First-principles data

[r²SCAN] titanium(III) nitride (Fm-3m, no. 225), cleavage fracture on a (100) plane decorated with Si_Ti substitutional defects, Si sheet, 2.79 per nm² or 1 per 4 primitive cells of the plane, charge-balanced cell, cut between atomic planes 2.12 Å apart, Ti and N outermost on either side, Si still inside the crystal prior to cleavage: Si Bader charge = 2.99 e, shortest silicon-nitrogen distance = 1.922 Å, expansion perpendicular to the sheet = -0.03 Å
[harmonic transition-state theory on optB88-vdW//rev-vdW-DF2] the reaction Mo(N(CH3)2)4* → Mo(CH3NCH2)(N(CH3)2)3* + H* on Si-terminated tetragonal MoSi2(112) precovered with 4.8 H per nm², 1.65 nm² cell (remark: the same calculation in rev-vdW-DF2 missed its lab check on clean surfaces' barriers; the surface itself rearranges; may be too fast, as any rise to the separated fragments isn't counted): base-10 logarithm of the forward reaction rate constant in s⁻¹ at 200 °C = 4.2, base-10 logarithm of the forward reaction rate constant in s⁻¹ at 300 °C = 5.8, base-10 logarithm of the forward reaction rate constant in s⁻¹ at 400 °C = 6.9